Computed values

At the r²SCAN level, Tc₃Pt (space group P6₃/mmc, no. 194) shows a D(E_F) with spin-orbit interaction of 0.35 per eV per atom. At the r²SCAN level, WFePt₂ (space group P4/mmm, no. 123) shows a D(E_F) with spin-orbit interaction of 0.48 per eV per atom and a cohesive energy with SOC of 5.89 eV atom⁻¹. According to r2SCAN+rVV10, Ba₄AuSb₂ (space group R3̄m, no. 166) has a D(E_F) with spin-orbit interaction of 0.67 per eV per atom. At the r²SCAN level, Hf₃MnPt₁₂ (space group P4/mmm, no. 123) shows a D(E_F) with spin-orbit interaction of 0.42 per eV per atom and a cohesive energy with SOC of 6.16 eV atom⁻¹. According to r²SCAN, HfTa₃Si₂ (space group Fmm2, no. 42) has a D(E_F) with spin-orbit interaction of 0.56 per eV per atom and a cohesive energy with SOC of 6.97 eV atom⁻¹. According to r²SCAN, CaNiTa₂N₄ (space group Cmcm, no. 63) has a D(E_F) with spin-orbit interaction of 0.25 per eV per atom and a cohesive energy with SOC of 6.20 eV atom⁻¹. According to r²SCAN, La₅TaN₆ (space group C2/m, no. 12) has a D(E_F) with spin-orbit interaction of 0.25 per eV per atom and a cohesive energy with SOC of 6.11 eV atom⁻¹. According to r²SCAN, V₂WCr₆ (space group R3̄, no. 148) has a D(E_F) with spin-orbit interaction of 0.75 per eV per atom and a cohesive energy with SOC of 4.11 eV atom⁻¹. At the r²SCAN level, TaVNi (space group Amm2) shows a D(E_F) with spin-orbit interaction of 0.87 per eV per atom and a cohesive energy with SOC of 5.79 eV atom⁻¹. At the r2SCAN+rVV10 level, K2U2TiTe6 (space group C2/m) shows a D(E_F) with spin-orbit interaction of 0.39 per eV per atom. According to r²SCAN, BaLaAu₄ (space group P6/mmm, no. 191) has a D(E_F) with spin-orbit interaction of 0.65 per eV per atom. At the r²SCAN level, HfNbSn (space group I4mm) shows a D(E_F) with spin-orbit interaction of 0.52 per eV per atom. At the r2SCAN+rVV10 level, Y₂AsI₂ (space group P3̄m1, no. 164) shows a D(E_F) with spin-orbit interaction of 0.29 per eV per atom. At the r²SCAN level, HfPdGe (space group P2₁/m, no. 11) shows a D(E_F) with spin-orbit interaction of 0.22 per eV per atom. At the r²SCAN level, NiRhPt2 (space group I4/mmm) shows a D(E_F) with spin-orbit interaction of 1.19 per eV per atom and a cohesive energy with SOC of 5.10 eV atom⁻¹. At the r2SCAN+rVV10 level, SbSe₂ (space group R3̄m, no. 166) shows a D(E_F) with spin-orbit interaction of 0.63 per eV per atom.